Calculated properties

body-centered cubic tantalum by WC => DOS near EF (about ±0.2 eV) 1.317 states/eV per atom, average Fermi velocity 6.101 10⁵ m/s, arithmetic mean of the Voigt and Reuss shear moduli 64.68 GPa, modulus of elasticity (Hill average) 175.7 GPa, C11 279.2 GPa, C12 169.7 GPa; vs measured: shear modulus 69.2 GPa (bcc), Young's modulus 180 GPa (300 K), C11 260.9 GPa (single crystal, 298 K), C12 161 GPa (single crystal, 300 K)
RbBr (Pm-3m), -1% biaxial strain in the (001) plane by PBEsol+D3(BJ) => ε∞ (isotropic average) 3.146, directionally averaged long-wavelength refractive index 1.774, birefringence Δn (ne − no) 0.003; vs measured: unstrained RbBr (fcc, Fm-3m): refractive index 1.5528 (at 589 nm); unstrained RbBr (phase not stated): electronic permittivity 2.34 (4 K)
SiIn (I-4m2), at 0.5 GPa by DFT (PBEsol) => DOS near EF (about ±0.2 eV) 0.472 states/eV per atom, average Fermi velocity 10.44 10⁵ m/s
LuScO2Br2 (P4mm), (001) biaxial strain, ε = -3.6% by SevenNet-l3i5+D3(BJ) (machine-learned potential) => cell volume per atom 18 Å^3/atom
SnSiO4 (P-6m2), same cell size and shape as TiSiO4 by hybrid DFT (HSE06) => calculated min. direct gap 5.320 eV
Mn3Fe3GaBi (P-6m2), under uniaxial strain of -3% in the [0001] direction by DFT (PBE) => magnetic moment per atom 1.4 μB per atom
YScAl2N4 (P2/m) by RPBE => calculated VBM–CBM gap 0.7 eV
CoNbS4, sheet by DFT (PBE) => calculated VBM–CBM gap 0.0 eV